First-principles data

compound; symmetry; system; theory; remark; substitution energy [eV]
thortveitite-type Sc₂Ge₂O₇; -; Sn on the Ge site (Sn_Ge), substituted fraction x = 1/6; AM05; doubtful: it includes the strain energy of another functional's geometry; 1.13
SrCu₂O₃; No. 65; N on the O site (N_O) (3-fold site), substituted fraction x = 1/18; DFT-r2SCAN; -; 3.64
TiNi₄Al₅; No. 123; Ag on the Ni site (Ag_Ni) (site 2 of 2), substituted fraction x = 1/16; r2SCAN+rVV10; -; 1.78
Rh₅PtAl₆; No. 12; Sn on the Al site (Sn_Al) (next to 6 Al, 1 Pt and 7 Rh), substituted fraction x = 1/18; MACE-MPA-0 (machine-learned potential); doubtful: it relaxed to a cell whose proportions differ from the given one's by over 8%; 2.03
ilmenite-type ZnGeO3; R-3; Nb substituting for Zn, 1 in 8; DFT-r2SCAN; -; 1.27
NaNb₃O₈; No. 59; N on the O site (N_O) (site 4 of 5), substituted fraction x = 1/32; DFT-PBEsol; -; 4.92
Ni₂AuSe₃; No. 164; Pt on the Ni site (Pt_Ni) (6-fold site), substituted fraction x = 1/12; PET-OMat-S (machine-learned potential); -; -0.14
CaV₄O₁₀; No. 6; Ti on the vanadium site (Ti_V) (site 2 of 4), substituted fraction x = 1/8; DFT-r2SCAN; -; -1.35
layered perovskite Sr₂RuO₄; -; Y on the Ru site (Y_Ru), substituted fraction x = 1/5; SevenNet-l3i5 (machine-learned potential); -; -5.63
Sc2Se; P63/mmc; Cl substituting for Se, 1 in 8; DFT-r2SCAN; -; 0.14
LaIrPdAs₂; No. 129; Zr on the La site (Zr_La), substituted fraction x = 1/8; DFT-r2SCAN; -; 2.48
211 MAX phase Cr₂AlC; -; Si on the Cr site (Si_Cr), substituted fraction x = 1/16; DFT-r2SCAN; doubtful: the cells may be in different spin or electronic states, so their differences needn't come from the stated change; 0.59
V₄C₂Si; No. 63; Ge on the Si site (Ge_Si), substituted fraction x = 1/6; r2SCAN+D3(BJ); -; 0.48
Pt₅NiAs; No. 47; Ge on the As site (Ge_As), substituted fraction x = 1/4; DFT-PBEsol; -; -0.45
Y₂AgSn; No. 123; Au on the Ag site (Au_Ag), substituted fraction x = 1/8; optB88-vdW; doubtful: it includes the strain energy of another functional's geometry; -0.79
PbCdSe2; C2/m; In substituting for Pb (site 1 of 2), 1 in 12; DFT-PBEsol; -; 0.38